We ran DFT (PBEsol) on Ba5SrTa2N6 [Amm2] (remark: doubtful: the cell and its end members may not have kept one structure) and found that its mixing energy relative to Sr3TaN3 and Ba3TaN3 in the Cmcm structure is 11.80 meV per atom.